Q: What does r2SCAN+rVV10 give for the reaction H2S(g) → S(surface) + H2(g) on initially unpassivated molybdenum (110) surface with sulfur adsorbed to an areal density of 1.2 atoms/nm² (A = 0.84 nm² per surface cell) (remark: this method missed its lab check)?
A: The mean reaction energy (from zero up to this coverage) is -3.16 eV.

Q: What does r2SCAN+rVV10 give for the reaction 1/2 I2(g) → I(surface) on initially unpassivated platinum (111) surface with iodine adsorbed to an areal density of 5.0 atoms/nm² (A = 0.80 nm² per surface cell) (remark: this method missed its lab check; r2SCAN+rVV10's magnetism here may be an artefact)?
A: The mean reaction energy (from zero up to this coverage) is -1.88 eV and the mean reaction energy (from 3.7 per nm² up to this coverage) is -1.73 eV.

Task: estimate the RPBE//r2SCAN+rVV10 result for the reaction HBr(g) → HBr(surface, split or whole) on HBr/TiO2(110) (rutile, 7.8 molecules nm⁻² adsorbed on the clean surface) (A = 1.15 nm² per surface cell) (remark: not checked against measurements; sensitive to the slab's thickness).
Answer: mean reaction energy (from zero up to this coverage) -0.16 eV and mean reaction energy (from 5.2 per nm² up to this coverage) -0.31 eV

Q: What does r2SCAN+rVV10 give for the reaction H(surface) + HI(g) → I(surface) + H2(g) on Si(100)-(2×1), with one H on each dimer atom, after replacing 0.8 H per nm² by I (1.18 nm² cell) (remark: this method missed its lab check on metals)?
A: The mean reaction energy (from zero up to this coverage) is -0.96 eV.

Task: estimate the HSE06//r2SCAN+rVV10 result for the reaction HF(g) → HF(surface, split or whole) on 4H-SiC(0001), with one H on each top Si atom, after adsorbing 6.1 HF per nm² (0.98 nm² cell) (remark: r2SCAN+rVV10 missed its lab check on metals; a rebuilt layer, which a real surface needn't reach; on the hexagonally stacked one of this polytype's two terraces).
Answer: mean reaction energy (from zero up to this coverage) -0.76 eV and mean reaction energy (from 4.1 per nm² up to this coverage) -0.55 eV

Task: estimate the RPBE//r2SCAN+rVV10 result for the reaction Cl(g) → Cl(surface) on β-Si3N4(10-10) after adsorption of 4.5 chlorine atoms per nm² on the clean surface (A = 1.32 nm² per surface cell) (remark: not checked against measurements; a rebuilt layer, which a real surface needn't reach).
Answer: mean reaction energy (from zero up to this coverage) -3.54 eV

Q: What does r2SCAN+rVV10 give for the reaction N(g) → N(surface) on initially unpassivated aluminum (111) surface with nitrogen adsorbed to an areal density of 1.2 atoms/nm² (A = 0.83 nm² per surface cell) (remark: this method missed its lab check; a rebuilt layer, which a real surface needn't reach)?
A: The mean reaction energy (from zero up to this coverage) is -6.20 eV.

Q: What does RPBE//r2SCAN+rVV10 give for the reaction O(surface) + F2(g) → 2 F(surface) + 1/2 O2(g) on initially bare amorphous InGaZnO4, after replacing 6.0 O per nm² by 2 F each (1.16 nm² cell) (remark: not checked against measurements; one patch of a glass that a learned potential made)?
A: The mean reaction energy (from zero up to this coverage) is -4.24 eV.